Computed values

- ordered In0.4Al0.6As0.6Sb0.4 in Imm2: r2SCAN lattice parameter along the a axis 4.264 Å, b lattice parameter 4.266 Å, c lattice constant 30.24 Å, crystal density 4.703 g/cc, ⟨dNN⟩ 2.576 Å